Relaxed structures from a DFT study of the reaction H2* → 2 H* on Al-terminated γ-TiAl(110) precovered with 7.3 I per nm²

They can include metastable forms and reference structures, such as a clean host or a free molecule. Learned potentials proposed many of the starting structures, and made any amorphous part.

A slab (Al48I10Ti36), relaxed in rev-vdW-DF2 with the first 48 atoms held:
94
Lattice="12.1905 0 0 -4.0635 11.2331 0 0 0 25" pbc="T T F"
Al 0 1.404 6
Al 4.064 1.404 6
Al 8.127 1.404 6
Al 0 4.212 6
Al 4.064 4.212 6
Al 8.127 4.212 6
Al 0 7.021 6
Al 4.064 7.021 6
Al 8.127 7.021 6
Al 0 9.829 6
Al 4.064 9.829 6
Al 8.127 9.829 6
Ti 2.032 0 7.404
Ti 6.095 0 7.404
Ti 10.159 0 7.404
Ti 2.032 2.808 7.404
Ti 6.095 2.808 7.404
Ti 10.159 2.808 7.404
Ti -2.032 5.617 7.404
Ti 2.032 5.617 7.404
Ti 6.095 5.617 7.404
Ti -2.032 8.425 7.404
Ti 2.032 8.425 7.404
Ti 6.095 8.425 7.404
Al 0 1.404 8.808
Al 4.064 1.404 8.808
Al 8.127 1.404 8.808
Al 0 4.212 8.808
Al 4.064 4.212 8.808
Al 8.127 4.212 8.808
Al 0 7.021 8.808
Al 4.064 7.021 8.808
Al 8.127 7.021 8.808
Al 0 9.829 8.808
Al 4.064 9.829 8.808
Al 8.127 9.829 8.808
Ti 2.032 0 10.212
Ti 6.095 0 10.212
Ti 10.159 0 10.212
Ti 2.032 2.808 10.212
Ti 6.095 2.808 10.212
Ti 10.159 2.808 10.212
Ti -2.032 5.617 10.212
Ti 2.032 5.617 10.212
Ti 6.095 5.617 10.212
Ti -2.032 8.425 10.212
Ti 2.032 8.425 10.212
Ti 6.095 8.425 10.212
Al 0.014 1.38 11.627
Al 4.074 1.368 11.599
Al 8.135 1.472 11.62
Al 4.059 4.182 11.594
Al 4.059 7.019 11.585
Al 8.078 7.014 11.639
Al 4.071 9.856 11.592
Al 0.029 4.221 11.674
Al 8.116 4.227 11.685
Al 0.018 7.014 11.683
Al 0.011 9.795 11.659
Al 8.114 9.816 11.689
Ti 6.155 0.043 12.932
Ti 10.101 0.059 13.019
Ti 2.104 2.676 12.962
Ti 6.008 2.84 13.021
Ti 10.223 2.835 13.027
Ti 2.121 5.602 13.023
Ti 5.965 5.602 13.041
Ti 10.117 5.686 12.984
Ti -2.086 8.334 13.016
Ti 2.076 8.438 13.003
Ti 6.021 8.425 13.006
Ti -1.984 11.117 13.074
Al -0.016 1.327 14.396
Al 4.142 1.326 14.36
Al 8.12 1.379 14.39
Al 4.047 6.998 14.448
Al 4.05 9.883 14.425
Al 3.923 4.138 14.48
Al 7.863 7.076 14.472
Al 0.732 4.213 14.762
Al 1.012 7.02 15.008
Al 0.975 9.899 14.964
Al 7.142 9.883 15.034
I 10.255 4.386 15.358
I -2.041 9.589 15.444
Al 6.443 4.716 15.575
I 0.872 2.436 16.836
I 7.578 2.471 16.802
I 3.908 8.419 16.801
I 4.237 4.405 17.226
I 7.752 6.504 17.202
I 0.757 11.059 17.298
I 0.221 6.802 17.455
I 7.059 10.422 17.566
